Computed values

Formula; System; Method; Remark; Result
IF₅ on the (101) face of low-cristobalite SiO₂ bearing 4.9 single silanol groups per nm²; molecular adsorption, coverage 0.61 nm⁻²; rev-vdW-DF2//r2SCAN+rVV10; the same calculation in r2SCAN+rVV10 missed its lab check; ΔE_ads (negative means binding) -0.62 eV
W(NtBu)2(NMe2)2 adsorbed on bare monoclinic HfO2(-111); coverage 0.57 per nm², intact; RPBE-D3//r2SCAN+rVV10; not checked against measurements; ΔE_ads (negative means binding) -2.31 eV
Si₂Cl₆ on non-crystalline Al₂O₃ with 7.2 F per nm²; molecular adsorption, coverage 0.90 nm⁻²; RPBE-D3//r2SCAN+rVV10; "not checked against measurements; one small patch, and a learned potential made the glass; the surface is metastable, as it has a lower form"; ΔE_ads (negative means binding) -0.65 eV
CH₃OH on the (110) surface of molybdenum precovered with 10.7 fluorine atoms per nm²; in-plane cell area 1.12 nm²; optB88-vdW//rev-vdW-DF2; "the same calculation in rev-vdW-DF2 missed its lab check on clean surfaces; the layer rearranges into a lower form than its reference"; "binding energy to the surface (negative if bound) -1.09 eV; ΔΔE_ads vs. clean surface (positive = weaker binding) -0.22 eV"
AlCl₃ adsorbed on NH₂/NH₃-terminated GaN(0001), 3 NH₂ and 1 NH₃ per 4 top Ga atoms; molecular adsorption, coverage 0.95 nm⁻²; RPA+rSE@PBEsol//r2SCAN+rVV10; "not checked against measurements; the slab has an unscreened polarization field; counts from the monomer, though the vapour can be largely dimers"; ΔE_ads (negative means binding) -1.76 eV
SiMe3Cl adsorbed on Si(111), with one Cl on each top Si atom; molecular adsorption, coverage 0.87 nm⁻²; rev-vdW-DF2//r2SCAN+rVV10; not checked against measurements; ΔE_ads (negative means binding) -0.30 eV
Si2H6 adsorbed on β-Si3N4(0001) with 6.0 F and 6.0 NH per nm²; coverage 0.67 per nm², intact; ωB97M-V//r2SCAN+rVV10; not checked against measurements; ΔE_ads (negative means binding) -0.40 eV
CpH adsorbed on Ru(0001), with a full layer of H in fcc hollows; molecular adsorption, coverage 0.99 nm⁻²; r2SCAN+rVV10; not checked against measurements; ΔE_ads (negative means binding) -0.53 eV